| crystal | symmetry | theory | anisotropic Migdal–Eliashberg critical temperature Tc with spin–orbit coupling (SOC) [K] |
|---|---|---|---|
| InY2Te4 | R-3m, rhombohedral | anisotropic Eliashberg theory in PBEsol, with spin-orbit coupling | 4.8 |
| InNb6Sb | Pm-3, cubic | anisotropic Eliashberg theory in PBEsol, with spin-orbit coupling | 16.4 |